DFT results

Formula, Symmetry, Theory, Remark, Result
monoclinic diterbium trioxide, -, DFT (r2SCAN), -, electron Frohlich coupling 3.17; electron polaron binding 198 meV; electron polaron mass 2.2 m_e; hole Frohlich coupling 5.31; hole polaron binding 340 meV; mean longitudinal polar phonon 59 meV
TaW, #227, DFT (r2SCAN), -, resistivity rise at 300 K 0.36 % per K; resistivity at 77 K 1.1 μΩ cm; resistivity of 8nm wire along best of three axes at 300 K 16 μΩ cm; current weighted mean free path at 300 K 10 nm; Drude lifetime at 300 K 11 fs; electronic thermal conductivity by Wiedemann Franz at 300 K 100 W/(m K)
ZnMnTe2, #115, r2SCAN+rVV10 and PBEsol+U, signs depend on the cell's orientation, piezoelectric stress coefficient (e15) 0.01 C/m²; piezoelectric stress coefficient (e31) 0.08 C/m²
InGa2AlO6, #15, DFT (r2SCAN), -, highest polar longitudinal frequency 817 cm-1